First-principles data

- tetragonal CePtSi [I4₁md]: DFT (r2SCAN) states at the Fermi level 1.01 per eV per atom
- monoclinic Ca₄Pd₂Ga₃ [C2/m]: DFT (r2SCAN) states at the Fermi level 0.44 per eV per atom